Computed values

Calculations on Fe6AsP2 (P-6) with PBEsol (remark: doubtful: it includes the strain energy of another functional's geometry) yield an energy of mixing from Fe2P and Fe2As in the P-62m structure of -14.90 meV/atom.